Computed values

| Crystal | Case | Theory | Remark | Result |
|---|---|---|---|---|
| m-ZrO₂(1̄11) hydroxylated with 4.5 bridging OH nm⁻² | reaction C2H5O* + H2 → EtOH + H* at a full inhibitor layer of ethanol (bound by EtOH + OH* → C2H5O* + H2O; 4.5 per nm²), 1.33 nm² cell, gas at 10 Pa | transition-state theory on rev-vdW-DF2//r2SCAN+rVV10 | r2SCAN+rVV10 missed its lab check on layers' densities and losses | log10(r_net / s⁻¹) per site at 150 °C, competing reactions neglected -16.1; log10(r_net / s⁻¹) per site at 250 °C, competing reactions neglected -11.7; log10(r_net / s⁻¹) per site at 350 °C, competing reactions neglected -8.8; log10(r_net / s⁻¹) per site at 450 °C, competing reactions neglected -6.8 |
| bare WC(0001) with an outermost W layer | Mo(CO)6 adsorbed, 0.88 nm² cell | r2SCAN+rVV10 | - | d_min(C_molecule–W_surface) 1.97 Å; d_min(O_molecule–W_surface) 2.13 Å; largest C-O bond stretch on adsorption 17 %; net Bader charge of the adsorbed molecule -3.41 e |
| clean Cu(110) surface | reaction RuO4 → RuO3* + O*, 1.08 nm² cell | optB88-vdW//r2SCAN+rVV10 | r2SCAN+rVV10 missed its lab check on barriers | activation energy from the adsorbed state 0.44 eV; saddle-point energy relative to the isolated reactants -3.07 eV |
| a-MoO₃ vs. a-SiO₂ substrate pair (the former modeling Mo native oxide with 4.1 OH/nm², the latter with 4.1 OH/nm²) | initial uptake of (1,3-cyclohexadiene)(p-cymene)ruthenium with no inhibitor, precursor at 10 Pa | transition-state theory on HSE06-D3(BJ)//r2SCAN+rVV10 (no better than guessing on published processes) | r2SCAN+rVV10 missed its lab check on sticking probabilities; first steps on ideal surfaces, not a film's selectivity; one patch of a glass that a learned potential made; the limits are for a further step that takes 1 s or no time; the slab has a lower form; this approach missed its lab check on selectivity; uptake on SiO2 may be too low; uptake on oxidised Mo is rough | log₁₀ of uptake rate on oxidized Mo over SiO₂ (lower limit, 150 °C) 1.0; log₁₀ of uptake rate on oxidized Mo over SiO₂ (lower limit, 250 °C) -6.8; log₁₀ of uptake rate on oxidized Mo over SiO₂ (lower limit, 350 °C) -5.9; upper limit of log10 of the uptake rate on oxidized Mo over that on SiO₂ at 150 °C 8.2; upper limit of log10 of the uptake rate on oxidized Mo over that on SiO₂ at 250 °C 10.5; upper limit of log10 of the uptake rate on oxidized Mo over that on SiO₂ at 350 °C 6.2 |
| amorphous Si3N4 with 4.3 NH2 and 4.3 NH per nm², carrying the product of RuCpEt(CO)2 → RuC9H10O2* (with new covalent bonds) | reaction Ru(C5H5)Et(CO)2* + H2 → RuHEt(CO)2* + CpH, 1.16 nm² cell, gas at 10 Pa | transition-state theory on ωB97M-V//r2SCAN+rVV10 | not checked against measurements; its edge-sharing tetrahedra may be unusually reactive; one patch of a glass that a learned potential made; the reference surface relaxed to a lower form; the slab has a lower form | log10(r_net / s⁻¹) per site at 150 °C, competing reactions neglected -21.5; log10(r_net / s⁻¹) per site at 250 °C, competing reactions neglected -16.8; log10(r_net / s⁻¹) per site at 350 °C, competing reactions neglected -13.6; log10(r_net / s⁻¹) per site at 450 °C, competing reactions neglected -11.2 |
| aminated monoclinic HfO₂(001) with 3.8 × 10¹⁴ cm⁻² bridging NH₂ and 3.8 × 10¹⁴ cm⁻² bridging OH | reaction [C4H9S]* + HfCl4 → Cl* + [C4H9S]HfCl3 at a full inhibitor layer of butanethiol (bound by BuSH + NH2* → C4H9S* + NH3; 3.8 per nm²), less one molecule per cell,, 1.06 nm² cell, gas at 10 Pa | transition-state theory on rev-vdW-DF2//r2SCAN+rVV10 | not checked against measurements; in the adsorbed product the ligand only bridges to the surface; no saddle was found; the product can fall back, so it assumes a further step that takes 1 s; the products lie above the transition state; the slab has a lower form; with estimated vibrations | log10(r_net / s⁻¹) per site at 150 °C, competing reactions neglected -7.6; log10(r_net / s⁻¹) per site at 250 °C, competing reactions neglected -2.3; log10(r_net / s⁻¹) per site at 350 °C, competing reactions neglected 1.1 |
| wurtzite CoO(0001) with 5.7 bridging OH per nm² (a model of native cobalt oxide) | reaction [C4H9S]* + Ru(tmm)(CO)3 → [C4H9S]Ru(tmm)(CO)2* + CO (Ru(tmm)(CO)3 = tricarbonyl(trimethylenemethane)ruthenium) at a full inhibitor layer of butanethiol (bound by BuSH + OH* → C4H9S* + H2O; 5.7 per nm²), 1.40 nm² cell | rev-vdW-DF2//r2SCAN+rVV10 | not checked against measurements; from a constrained structure, not a true saddle; this method nearly closes the oxide's gap | saddle-point energy relative to the isolated reactants 6.42 eV; activation energy from the adsorbed state 6.74 eV |
| amorphous SiO2 with 4.1 OH per nm² | reaction O-H* + Ru(tmm)(CO)3 → O-Ru(CO)3(tmm·H)* (Ru(tmm)(CO)3 = tricarbonyl(trimethylenemethane)ruthenium) at a full inhibitor layer of phenylphosphonic acid (bound by PhPO3H2 + OH* → PC6H6O3* + H2O; 3.4 per nm²), 1.45 nm² cell | ωB97M-V//r2SCAN+rVV10 | not checked against measurements; a surface atom is drawn up, over an unknown barrier; from a constrained structure, not a true saddle; one patch of a glass that a learned potential made; the slab has a lower form | saddle-point energy relative to the isolated reactants 4.04 eV; activation energy from the adsorbed state 4.69 eV; increase in TS energy caused by the inhibitor, relative to the uninhibited surface, each at its best site 3.91 eV |
| molybdenum (110) surface with an ordered (2×1) oxygen adlayer in three-fold hollows at half-monolayer coverage | reaction [C4H9S]* + Ru(tmm)(CO)3 → [C4H9S]Ru(tmm)(CO)2* + CO (Ru(tmm)(CO)3 = tricarbonyl(trimethylenemethane)ruthenium) at a full inhibitor layer of butanethiol (bound by BuSH → C4H9S* + ½ H2; 5.0 per nm²), 1.82 nm² cell, gas at 10 Pa | transition-state theory on optB88-vdW//r2SCAN+rVV10 | not checked against measurements; from a constrained structure, not a true saddle; with estimated vibrations | log10 k_fwd (k_fwd in s⁻¹, adsorbed reactant) at 250 °C -17.9 |
| OH-terminated a-WO₃ (4.1 OH/nm²) as a model for tungsten native oxide | reaction Ru(PhEt)(Et-chd) → Ru(PhEt)* + Et-chd (Ru(PhEt)(Et-chd) = (1-ethyl-1,4-cyclohexadiene)(ethylbenzene)ruthenium), 1.46 nm² cell, gas at 10 Pa | transition-state theory on rev-vdW-DF2//r2SCAN+rVV10 | this method missed its lab check on sticking probabilities; a lower path may exist; an electron probably moves on adsorption; an upper limit; crowded by its periodic images; from a constrained structure, not a true saddle; its electronic state is in doubt; one patch of a glass that a learned potential made; the adsorbed molecule is an ion; with estimated vibrations | log10(r_net / s⁻¹) per site at 150 °C, competing reactions neglected -3.3; log10(r_net / s⁻¹) per site at 250 °C, competing reactions neglected -3.0; log10(r_net / s⁻¹) per site at 350 °C, competing reactions neglected -2.8; log10(r_net / s⁻¹) per site at 450 °C, competing reactions neglected -2.6 |
| clean W(110) surface | reaction Hf(NO3)4 → HfN4O12* (with its ring open) at a full inhibitor layer of aniline (bound by aniline → C6H6N* + ½ H2; 2.7 per nm²), 1.48 nm² cell | rev-vdW-DF2//r2SCAN+rVV10 | not checked against measurements; the inhibitors move aside, over an unknown barrier | reaction energy from the separated reactants to the adsorbed products -4.54 eV |
| clean (001) surface of C54-type TiSi₂ | reaction Mo(PhEt)2 → C16H19Mo* + H* (by C-H scission; Mo(PhEt)2 = bis(ethylbenzene)molybdenum), 1.57 nm² cell, gas at 10 Pa | transition-state theory on r2SCAN+rVV10 | this method missed its lab check on sticking probabilities; a higher saddle may lie on the way; crowded by its periodic images; the slab has a lower form | lg(k_rev/s⁻¹), T = 250 °C 7.4 |
| clean Ru(0001) surface | reaction RuO4 → RuO4* (between the inhibitors) at a full inhibitor layer of butanoic acid (bound by nPrCOOH → C4H7O2* + ½ H2; 6.3 per nm²), 1.57 nm² cell, gas at 10 Pa | transition-state theory on optB88-vdW//r2SCAN+rVV10 | not checked against measurements; from a constrained structure, not a true saddle; the adsorbed precursor is ionized, so this holds only at about one per cell; the inhibitors move aside, over an unknown barrier; the top may be a constrained point on the way into the layer; with estimated vibrations | log10(r_net / s⁻¹) per site at 150 °C, competing reactions neglected -21.4; log10(r_net / s⁻¹) per site at 250 °C, competing reactions neglected -17.2; log10(r_net / s⁻¹) per site at 350 °C, competing reactions neglected -14.3 |
| amorphous MoO3 with 4.1 OH per nm² (a model of molybdenum's native oxide), carrying the product of Ru(PhEt)(Et-chd) → Ru(PhEt)* + Et-chd | reaction Ru(PhEt)* + H2 → Ru(H2)* + PhEt, 1.46 nm² cell, gas at 10 Pa | transition-state theory on rev-vdW-DF2//r2SCAN+rVV10 | not checked against measurements; a lower path may exist; a structure isn't fully relaxed; from a constrained structure, not a true saddle; includes a rearrangement of the surface; its electronic state is in doubt; one patch of a glass that a learned potential made; the precursor's own reaction is doubtful; with estimated vibrations | log10(r_net / s⁻¹) per site at 150 °C, competing reactions neglected -5.9; log10(r_net / s⁻¹) per site at 250 °C, competing reactions neglected -3.7; log10(r_net / s⁻¹) per site at 350 °C, competing reactions neglected -2.5; log10(r_net / s⁻¹) per site at 450 °C, competing reactions neglected -1.6 |
| a-Al₂O₃ (F coverage: 7.2 nm⁻²) | reaction RuCp2 → Ru(C5H5)* + C5H5* (RuCp2 = bis(cyclopentadienyl)ruthenium), 1.11 nm² cell | HSE06-D3(BJ)//r2SCAN+rVV10 | not checked against measurements; a structure isn't fully relaxed; one patch of a glass that a learned potential made; the slab has a lower form | reaction energy from the separated reactants to the adsorbed products 1.78 eV |
| bare cubic TaN(100), distorted | reaction MoO2Cl2 → MoO2Cl* + Cl* at a full inhibitor layer of aniline (bound by aniline → C6H6N* + ½ H2; 3.9 per nm²), less one molecule per cell,, 1.54 nm² cell, gas at 10 Pa | transition-state theory on r2SCAN+rVV10 | not checked against measurements; from a constrained structure, not a true saddle; its electronic state is in doubt; the ideal slab's distortion is peculiar to this cell; with estimated vibrations | log10(r_net / s⁻¹) per site at 250 °C, competing reactions neglected 4.1; log10(r_net / s⁻¹) per site at 400 °C, competing reactions neglected 4.1; log10(r_net / s⁻¹) per site at 550 °C, competing reactions neglected 4.0 |
| a-TiO₂ (4.1 OH/nm²) | reaction Mo(C6H6)2 → Mo(C6H6)* + C6H6, 1.46 nm² cell, gas at 10 Pa | transition-state theory on optB88-vdW//r2SCAN+rVV10 | r2SCAN+rVV10 missed its lab check on sticking probabilities; a lower path may exist; a spin crossing wasn't calculated; an electron probably moves on adsorption; one patch of a glass that a learned potential made; the adsorbed molecule is an ion; the saddle covers only part of the step; the saddle may be that of another motion | Arrhenius activation energy at 250 °C, relative to the adsorbed state 1.18 eV; log10 k_fwd (k_fwd in s⁻¹, adsorbed reactant) at 250 °C 1.7 |
| hydroxylated wurtzite ZnO(0001), with 5.6 bridging OH per nm² | HfCl4 adsorbed on a full inhibitor layer of aniline (bound by aniline + OH* → C6H6N* + H2O; 4.9 per nm²), less one molecule per cell,, 1.44 nm² cell | transition-state theory on rev-vdW-DF2//r2SCAN+rVV10 | not checked against measurements; the polar slab has an unscreened field; with estimated vibrations | Arrhenius E_des for intact molecular desorption at 250 °C 0.36 eV; log10[k_des,mol (s⁻¹)] at 150 °C 12.1; log10[k_des,mol (s⁻¹)] at 250 °C 13.0 |
| bare TiN(100) | reaction SiH3(NSi2H6) → SiH2(NSi2H6)* + H* at a full inhibitor layer of butanethiol (bound by BuSH → C4H9S* + ½ H2; 5.6 per nm²), less one molecule per cell,, 1.78 nm² cell | optB88-vdW//r2SCAN+rVV10 | not checked against measurements; the reference layer relaxed to a lower form | saddle-point energy relative to the isolated reactants 1.15 eV; increase in TS energy caused by the inhibitor, relative to the uninhibited surface, each at its best site 1.70 eV; reaction energy from the separated reactants to the adsorbed products 0.05 eV |
| Si(100)-(2×1), with one NH2 and one H on each dimer, and every NH2 on the same side of the row | MoCl5 adsorbed, 1.18 nm² cell | transition-state theory on rev-vdW-DF2//r2SCAN+rVV10 | not checked against measurements; includes a rearrangement of the surface; the adsorbed molecule has a nearly broken bond | Arrhenius E_des for intact molecular desorption at 250 °C 1.53 eV; log10[k_des,mol (s⁻¹)] at 150 °C -0.5; log10[k_des,mol (s⁻¹)] at 250 °C 3.1; log10[k_des,mol (s⁻¹)] at 350 °C 5.4; log10[k_des,mol (s⁻¹)] at 450 °C 7.1 |
| bare Rh(111) versus amorphous Si₃N₄ with 4.3 NH₂ and 4.3 NH per nm² | initial uptake of MoF6 with no inhibitor, precursor at 10 Pa | transition-state theory on rev-vdW-DF2//r2SCAN+rVV10 (no better than guessing on published processes) | this method missed its lab check on sticking probabilities; first steps on ideal surfaces, not a film's selectivity; one patch of a glass that a learned potential made; the limits are for a further step that takes 1 s or no time; the slab has a lower form; this approach missed its lab check on selectivity | lower limit of log10 r_uptake(Rh(111)) − log10 r_uptake(Si₃N₄) at 250 °C -9.0; lower limit of log10 r_uptake(Rh(111)) − log10 r_uptake(Si₃N₄) at 400 °C -9.4; lower limit of log10 r_uptake(Rh(111)) − log10 r_uptake(Si₃N₄) at 550 °C -9.6; maximum log10 ratio of uptake rates, Rh(111) over Si₃N₄, at 250 °C (upper bound) 1.8; maximum log10 ratio of uptake rates, Rh(111) over Si₃N₄, at 400 °C (upper bound) 1.9; maximum log10 ratio of uptake rates, Rh(111) over Si₃N₄, at 550 °C (upper bound) 1.9 |
| CoSi₂(111) terminating in a Si-Co-Si sandwich layer, without adsorbates | reaction MoCl5 → MoCl4* + Cl* at a full inhibitor layer of aniline (bound by aniline → C6H6N* + H*; 3.6 per nm²), 1.10 nm² cell | optB88-vdW//r2SCAN+rVV10 | not checked against measurements | reaction energy from the separated reactants to the adsorbed products -1.66 eV |
| a-Ta₂O₅ (4.7 OH/nm²) | reaction [C4H10O3P]* + Ru(tmm)(CO)3 → [C4H10O3P]Ru(tmm)(CO)2* + CO (Ru(tmm)(CO)3 = tricarbonyl(trimethylenemethane)ruthenium) at a full inhibitor layer of butylphosphonic acid (bound by BuPO3H2 + OH* → PC4H10O3* + H2O; 4.7 per nm²), 1.27 nm² cell | ωB97M-V//r2SCAN+rVV10 | not checked against measurements; one patch of a glass that a learned potential made; the slab has a lower form | reaction energy from the separated reactants to the adsorbed products 1.77 eV |